r2SCAN gives an O atom (bonded to 3 In at 2.09 to 2.15 Å) in amorphous InGaZnO_x (In/Ga/Zn molar ratio 2/1/1) (defect-free, quenched sample 5) (remark: such values missed their lab check; a learned potential made the glass) a ¹⁷O quadrupolar coupling constant C_Q of 4.42 MHz and a quadrupole asymmetry parameter η of 0.21.
LDA gives ZrO2:Ti (Pca2₁, Ti on 6.25% of cation sites) ((111) film at -2% biaxial strain, one quasi-random Zr30Ti2O64 cell, lowest unconstrained path found for polarization reversal in 32 formula units) (remark: not checked against measurements) an energy barrier for polarization reversal of 22.4 meV per formula unit.
ωB97M-V//ωB97X-D3(BJ) predicts that the protonolysis reaction In(CH3)3(g) + HCl(g) → In(CH3)2Cl(g) + CH4(g) has an enthalpy change of the reaction at 298 K of -162.7 kJ mol⁻¹, a reaction Gibbs energy ΔrG at 100 °C and 1 bar of -156.7 kJ mol⁻¹, a reaction Gibbs energy ΔrG at 200 °C and 1 bar of -155.2 kJ mol⁻¹, a reaction Gibbs energy ΔrG at 300 °C and 1 bar of -153.4 kJ mol⁻¹ and a reaction Gibbs energy ΔrG at 400 °C and 1 bar of -151.5 kJ mol⁻¹.
optB88-vdW//rev-vdW-DF2 predicts that Al(CH3) adsorbed on Pt(111) (1.29 nm² cell) (remark: not checked against measurements) has a ΔEf per adsorbate at 9.3 nm^-2 vs. Al(s), CH4(g), H2(g), mean of -1.58 eV and a ΔEf per adsorbate at 10.1 nm^-2 vs. Al(s), CH4(g), H2(g), mean of -1.41 eV.
PBEsol gives the Σ55 (756)[11-2] symmetric tilt grain boundary in fcc Rh (remark: the same calculation in r2SCAN missed its lab check) a γGB of 1.341 J m-2.
r2SCAN on r2SCAN+rVV10 geometries predicts that a surface Co atom (bonded to 7 Si, and to C of the adsorbate; 0.7 Å below the adsorbate-free surface's top heavy atom) beside intact adsorbed CO2 on pristine CoSi2(111) terminated by a complete Si–Co–Si triple layer (coverage 0.91 per nm²) has a ground-state QTAIM charge of Co of -0.97 e and a net Bader charge of the core-ionized cobalt atom, core-hole charge included of -0.74 e.
PBEsol on HSE06 geometries gives substitutional manganese on the indium site in bixbyite indium oxide (charge 0, spin 2, on the In site with 6 O at a mean 2.19 Å, about C2 symmetry, nucleus: In with 6 O at 2.13 to 2.25 Å, 3.31 Å from the atom with the most spin, mean of 2 alike) an indium-115 quadrupole coupling constant eQV_zz/h of 106 MHz and a ∫(ρ↑ − ρ↓) dV over the atom's Voronoi cell of 0.008 electrons.
CCSD(T)//PBE0-D3(BJ) gives the gas-phase reaction BaCp2 + H2O → BaCp(OH) + CpH (remark: not checked against measurements; the saddle lies below the separated products; the barrier from the reactants' complex may be much higher) a single-step enthalpy barrier at 298 K from separated reactants of 27.1 kJ mol⁻¹.
r2SCAN+rVV10 on r2SCAN geometries predicts that an extra Rb atom in organosilicate glass (SiCOH) with CH2 as a quarter of its bridges (charge +1, Fermi level at mid-gap, mean over cells' lowest sites) (remark: not checked against measurements; the glass is a bond-switching model) has an insertion energy relative to bulk Rb of -1.87 eV and a solution energy (atomic Rb reference) of -2.70 eV.
ωB97X-D3(BJ) gives gaseous Mo(CO)5(OH2) (name: aquapentacarbonylmolybdenum) a Hirshfeld charge on Mo of 0.20 e, a minimum Hirshfeld charge on a single CO ligand of -0.15 e, a max. signed Hirshfeld charge on one CO ligand of -0.04 e and a Hirshfeld charge on the aqua ligand of 0.19 e.
ωB97X-D3(BJ) gives gaseous CoCp (name: (cyclopentadienyl)cobalt) a Hirshfeld charge on Co of 0.28 e, a Hirshfeld (stockholder) charge of coordinated cyclopentadienyl of -0.28 e, a Hirshfeld atomic spin population of cobalt of 1.88 and a Cp spin population (Hirshfeld) of 0.12.
r2SCAN+rVV10 predicts that the reaction SiH2Cl* → SiH* + HCl(g) (elimination from an adsorbed fragment; the group's Cl leaves with one of its own H atoms) at two bonded surface atoms (Ge-SiH2Cl and Ge-H) on Si(110) with H termination away from the reaction site (1.25 nm² cell) (remark: not checked against measurements) has an energy change of reaction, final state = separated products of 2.98 eV, a pre-desorption reaction energy (to adsorbed products) of 2.69 eV and a ΔE_des of the gaseous product of 0.29 eV.